First-principles data

CaLaCrMoO6 [Pc, no. 7] / r2SCAN+U / bulk modulus: 186 GPa